Ir4LaB4 (0 0 1) surface in P42/n, 4.0 Å slab by MACE-MPA-0 (machine-learned potential) => surface energy 1.84 J/m²
Sr3BaO8 in Immm by SOGGA (remark: doubtful) => hole effective mass (harmonic mean over directions) 2.560 m_0
Sn2S3Se in P3m1, neutral selenium vacancy (VSe), cell size N_atoms = 24 by r²SCAN+D3(BJ) => average outward relaxation of the first-neighbor shell around the defect 0.001 Å, largest displacement magnitude among host-lattice atoms 0.624 Å
Ta2ZrN in P4/nmm, boron atom occupying a nitrogen lattice site (BN), substitution level 1/8 by r²SCAN => cell length a 3.331 Å, c-axis lattice parameter 11.22 Å, average distance from the dopant site to its 6 nearest neighbors 2.323 Å, per-atom volume change ΔV/V_0 1.039 %